Simulation summary

Ti3InGaB4 [Pmn2_1]
functional: PBEsol
density: 5.76 g/cm³
energy above competing phases: 57 meV/atom
states at Fermi level: 0.43 per eV per atom

Ti2NbWC4 [I-4m2]
functional: r2SCAN
formation energy: -0.68 eV/atom